At the GFN1-xTB (tight binding) level, Ge3Si in R3m, No. 160 shows a lowest q = 0 optical phonon frequency ν_opt (minus sign if imaginary) of 57.33 cm-1.
At the SevenNet-l3i5 (machine-learned potential) level, CuCoP in P-62m, No. 189 (remark: doubtful: it relaxed to a cell whose proportions differ from the given one's by over 8%) shows a lowest q = 0 optical phonon frequency ν_opt (minus sign if imaginary) of -146.4 cm-1.